Simulation summary

When PdCuAl2 (space group P4/mmm) is calculated with DFT-HSE06, the mean density of states in a window of roughly ±0.4 eV centred on E_F is 0.168 states/eV per atom.

When a neutral V vacancy (site 4 of 7) in V15W (space group Cmmm) (32-atom cell) is calculated with DFT-PBEsol, the mean density of states in a window of roughly ±0.4 eV centred on E_F is 1.500 states/eV per atom.

We ran HISS on Hf substituting for Ti in TiNi2ZnAl4 (space group C2/m) (1 in 4) and found that its mean density of states in a window of roughly ±0.4 eV centred on E_F is 0.293 states/eV per atom.

When neutral antisite Ti on the Mn sublattice (Ti_{Mn}) in TiMo2Mn (space group F-43m) (supercell of 32 atoms) is calculated with r2SCAN+rVV10, the mean density of states in a window of roughly ±0.4 eV centred on E_F is 0.718 states/eV per atom.

When a neutral Y vacancy (V_{Y}) (15-fold site) in Y5Sb3 (space group P6_3/mcm) (supercell of 32 atoms) is calculated with DFT-r2SCAN, the mean density of states in a window of roughly ±0.4 eV centred on E_F is 0.753 states/eV per atom.

We ran BEEF-vdW on Sr2IrCu3Ga4 (space group P-4m2) and found that its mean density of states in a window of roughly ±0.4 eV centred on E_F is 0.495 states/eV per atom.

When a neutral Ge vacancy (V_{Ge}) in CaCo2SiGe (space group I4mm) (supercell of 25 atoms) is calculated with DFT-r2SCAN, the mean density of states in a window of roughly ±0.4 eV centred on E_F is 0.586 states/eV per atom.

When a Cr-for-Fe substitution (Cr_{Fe}) (site 1 of 4) in Fe4Co4PtNi (space group P4mm) (sublattice concentration 1/16) is calculated with DFT-PBEsol, the mean density of states in a window of roughly ±0.4 eV centred on E_F is 0.883 states/eV per atom, the spin polarization ratio near the Fermi energy is -38.62 % and the highest spin magnetic moment among all atomic sites is 2.828 μB.

When LaPdSn (space group P31m) is calculated with TM, the mean density of states in a window of roughly ±0.4 eV centred on E_F is 0.405 states/eV per atom.

When La5Pt2Sn (space group Fmmm) is calculated with mBEEF, the mean density of states in a window of roughly ±0.4 eV centred on E_F is 0.944 states/eV per atom.

When a neutral Hf vacancy (V_{Hf}) (site 1 of 4) in Hf7C3 (space group R-3m) (supercell of 30 atoms) is calculated with optB88-vdW, the mean density of states in a window of roughly ±0.4 eV centred on E_F is 0.682 states/eV per atom.

When a Pb-for-Si substitution (Pb_{Si}) in Nb5Cu4Si4 (space group I4/m) (sublattice concentration 1/12) is calculated with DFT-PBEsol, the mean density of states in a window of roughly ±0.4 eV centred on E_F is 0.351 states/eV per atom.

When a neutral Ti vacancy (V_{Ti}) (next to 8 Ti and 4 Zn) in Ti6CuZn (space group P4/mmm) (supercell of 32 atoms) is calculated with BEEF-vdW, the mean density of states in a window of roughly ±0.4 eV centred on E_F is 1.460 states/eV per atom.

We ran r2SCAN+SOC on La2Pt4Ga3Si (space group C222) and found that its mean density of states in a window of roughly ±0.4 eV centred on E_F is 0.489 states/eV per atom.

When a neutral Pt vacancy (site 4 of 4) in Mg2Pt9Ga (space group P4/mmm) (24-atom cell) is calculated with DFT-PBEsol, the mean density of states in a window of roughly ±0.4 eV centred on E_F is 0.700 states/eV per atom.

We ran PBEsol+SOC on a neutral Pt vacancy (V_{Pt}) (next to 2 Al and 10 Pt) in Pt7Al (space group Fm-3m) (supercell of 32 atoms) and found that its mean density of states in a window of roughly ±0.4 eV centred on E_F is 0.921 states/eV per atom.